1. CrRuP (Pnma): DFT-r2SCAN formation energy -0.63 eV atom⁻¹
2. CuTl$_2$As (Cmcm): DFT-r2SCAN incompressibility 24 GPa